[r²SCAN] Ba6NaCd2In3 (No. 71), (010)-plane biaxial strain: +2%: lowest zone-center optical phonon frequency (negative if imaginary) = 24.15 cm^-1